First-principles data

Crystal  Symmetry  Case  Functional  Remark  Electron effective mass [m_e]
2H-WSe2  P63/mmc  +1.5% biaxial strain in the (0001) plane  DFT-PBE  -  0.53
GaAl2PAs2  Imm2  -  DFT-PBEsol  doubtful  0.33
rhombohedral GaLaO3  -  +1.5% axial strain in the [0001] direction  DFT-PBE  -  0.46
RbLuTi2O6  Amm2  -  PBEsol+U  -  1.64
Mg6ZnS7 (magnesium zinc sulfide)  R-3m  +1% axial strain in the [0001] direction  DFT-PBEsol  -  0.40
Ba2CaWO6  I4/m  -  vdW-DF  doubtful  0.92
Al2Ga2B3As7  I-4m2  -2.4% axial strain in the [100] direction  DFT-PBEsol  doubtful  0.62
Mg4Cd3O7 (magnesium cadmium oxide)  R-3m  -  DFT-PBE  -  0.23
Pb2STe  C2/m  -  DFT-PBE  -  0.39
TiFeBiPbO6  Imm2  -1% isotropic strain within the (100) plane  DFT (r2SCAN)  -  1.64
ScGa2AlO6 (scandium gallium aluminum oxide)  Cm  +0.75% isotropic strain within the (100) plane  DFT-PBE  -  0.34
CdBr2 (cadmium bromide)  -  2D sheet, same cell size and shape as CdCl2  DFT-PBEsol  -  0.35
K5CuSe3 (potassium copper selenide)  P-62m  same cell size and shape as K5NaSe3  DFT (r2SCAN)  -  0.28
Ti2HfSiO8  Pmmm  -  DFT-PBEsol  -  0.90
ZrCl4 (zirconium chloride)  P2/c  -  r²SCAN+rVV10  doubtful  3.12
Ga6P5As  P-4m2  -0.5% axial strain in the [100] direction  revPBE  doubtful  0.39